1. delafossite AlAgO$_{2}$ (space group R$\bar{3}$m, rhombohedral), Ta incorporated on the Ag sublattice, substitution level 1/7: LDA (remark: doubtful: the moment doesn't fit the electron count, so bands are partly filled on this k-mesh) total spin moment m$_{s}$ of the cell 1.704 Bohr magnetons, maximum site-projected spin moment 0.768 Bohr magnetons
2. 2H-MoS2 (space group P63/mmc), Ce substituting for Mo, 1 in 8: rVV10 (remark: doubtful: the moment doesn't fit the electron count, so bands are partly filled on this k-mesh) total spin moment m$_{s}$ of the cell 0.812 Bohr magnetons, maximum site-projected spin moment 0.110 Bohr magnetons
3. ilmenite-type VCuO$_{3}$ (space group R$\bar{3}$, rhombohedral), Bi incorporated on the vanadium sublattice, substitution level 1/8: PBEsol+U total spin moment m$_{s}$ of the cell 2 Bohr magnetons, maximum site-projected spin moment 0.458 Bohr magnetons
4. orthorhombic MgBa$_{2}$P$_{2}$ (space group Cmc2$_{1}$, orthorhombic), neutral Ba vacancy (9-fold site), supercell size: 30 atoms: PBEsol (remark: doubtful: the moment doesn't fit the electron count, so bands are partly filled on this k-mesh) total spin moment m$_{s}$ of the cell 0.575 Bohr magnetons, maximum site-projected spin moment 0.128 Bohr magnetons
5. chalcopyrite MgSiP$_{2}$, Au incorporated on the Mg sublattice, substitution level 1/16: LDA (remark: doubtful: the moment doesn't fit the electron count, so bands are partly filled on this k-mesh) total spin moment m$_{s}$ of the cell 0.747 Bohr magnetons, maximum site-projected spin moment 0.124 Bohr magnetons
6. In2GaPAs2 (space group Pm), Sn substituting for As (site 4 of 4), 1 in 8: PBEsol (remark: doubtful: the moment doesn't fit the electron count, so bands are partly filled on this k-mesh) total spin moment m$_{s}$ of the cell 0.537 Bohr magnetons, maximum site-projected spin moment 0.102 Bohr magnetons
7. monoclinic BiNiF$_{5}$ (space group C2/c, monoclinic), S incorporated on the F sublattice (site 1 of 3), substitution level 1/20: PBEsol (remark: not the ground state; doubtful: the moment doesn't fit the electron count, so bands are partly filled on this k-mesh) total spin moment m$_{s}$ of the cell 8.889 Bohr magnetons, maximum site-projected spin moment 1.686 Bohr magnetons
8. triclinic HgMnC$_{4}$N$_{4}$Se$_{4}$ (space group P1, triclinic), S incorporated on the Se sublattice, substitution level 1/8: LDA total spin moment m$_{s}$ of the cell 10 Bohr magnetons, maximum site-projected spin moment 4.590 Bohr magnetons
9. orthorhombic MgCa$_{3}$O$_{4}$ (space group Cmmm, orthorhombic), Ga incorporated on the Mg sublattice, substitution level 1/4: r2SCAN+D3(BJ)-ATM total spin moment m$_{s}$ of the cell 1 Bohr magnetons, maximum site-projected spin moment 0.203 Bohr magnetons
10. trigonal ZnMg$_{2}$O$_{3}$ (space group P$\bar{3}$m1, trigonal), neutral interstitial H, supercell size: 24 atoms: r²SCAN total spin moment m$_{s}$ of the cell 0.958 Bohr magnetons, maximum site-projected spin moment 0.180 Bohr magnetons
11. rhombohedral AlInAsSb (space group R3m, rhombohedral), neutral As vacancy (next to 3 Al and 1 In), supercell size: 32 atoms: HSE03 (remark: doubtful) total spin moment m$_{s}$ of the cell 0.433 Bohr magnetons, maximum site-projected spin moment 0.049 Bohr magnetons
12. rhombohedral IrLiNa$_{2}$Cl$_{6}$ (space group R3, rhombohedral), Hg incorporated on the Na sublattice (site 1 of 2), substitution level 1/8: mBEEF total spin moment m$_{s}$ of the cell 1 Bohr magnetons, maximum site-projected spin moment 0.387 Bohr magnetons